Calculated properties

When SbSO (space group I4/mmm) is calculated with DFT-PBEsol, the cell volume per atom is 17.1 Å³/atom. We ran PET-OMAD-S+D3(BJ) (machine-learned potential) on LuAlWO6 (space group P312) and found that its lowest zone-centre optic mode frequency (negative when imaginary) is 96.08 cm⁻¹.